r²SCAN-L predicts that neutral H at an interstitial site in Al3BN2P2 in P3m1 (32-atom cell, from the pure elements) (remark: doubtful: it includes the strain energy of another functional's geometry) has a defect formation enthalpy ΔH_f of 0.7 eV.

GGA-PBEsol predicts that DyTi2In4 in I4/mmm has a calculated energy band gap of 0.0 eV.

r2SCAN meta-GGA predicts that Ca2CdAs2 (010) in Cmc2_1 (16.2 Å film) has an IP of 3.4 eV.

r2SCAN meta-GGA gives neutral Nb on the Pb site in Pb2HfNbO6 in I4mm (30-atom cell) a mean outward NN displacement Δr around the defect of 0.023 Å and a maximum atomic displacement in the host lattice of 0.122 Å.

PET-OMat-S (machine-learned potential) gives the (110) surface of MnFe4Ni5 in P4/m (3.9 Å film) a surface energy γ of 2.5 J/m².

r2SCAN meta-GGA gives SrScAs (100) in I4/mmm (6.6 Å film) a nearest-neighbor distance averaged over all atoms of 2.969 Å, a film thickness (nucleus to nucleus) of 4.846 Å and a minimum atomic pair distance r_min of 2.764 Å.

GGA-PBEsol predicts that a (110) film of RhZn (about 10 Å thick, with Au for the outermost Rh) has a nearest-neighbor distance averaged over all atoms of 2.563 Å, a thickness between the outermost atoms of 8.645 Å and a distance from a substituted site to the nearest host atom in the film of 2.575 Å.

GGA-PBEsol gives Sc3PdCu2Zn3 in P-62m a volume of 16 Å3/atom.

MS0 predicts that K2Ag2GeSe4 (010) in Fddd (10.2 Å film) (remark: doubtful: it includes the strain energy of another functional's geometry) has a surface energy γ of 0.2 J/m².

HISS gives Cd substituting for Hg (site 2 of 3) in ordered Hg0.6Zn0.4Se in Cm (1 in 9) a calculated widest gap in the density of states around E_F of 0.914 eV and a calculated HOMO-LUMO gap of 0.914 eV.

BEEF-vdW gives a neutral Mg vacancy (site 2 of 2) in Mg3Zn4O7 in C2 (28-atom cell, from the pure elements) (remark: doubtful: it includes the strain energy of another functional's geometry) a defect formation enthalpy ΔH_f of 8.2 eV.

HSE06 hybrid DFT predicts that Hf2ZrIn3 (010) in Cmmm (6.6 Å film) has a density of states within about 0.2 eV of the Fermi energy of 0.827 states/eV per atom.

r2SCAN meta-GGA predicts that TaRuPtPd in Pmmm has a cell length a of 3.824 Å, a cell parameter along the b axis of 3.877 Å and a lattice parameter c of 4.047 Å.

r2SCAN meta-GGA predicts that Y substituting for In in InGaO3 II (1 in 6) has an energy of substitution of -4.8 eV.

r2SCAN meta-GGA gives ordered In0.8Al0.2N (100) in I-4m2 (3.4 Å film) (remark: doubtful: the cells may differ in a second way, such as a distortion that only some of them made, so their differences needn't come from the stated change) a surface energy γ of 1.0 J/m².

r2SCAN meta-GGA gives the (010) surface of Y6Sb5Se in C2/m (6.4 Å film) a surface energy γ of 1.2 J/m².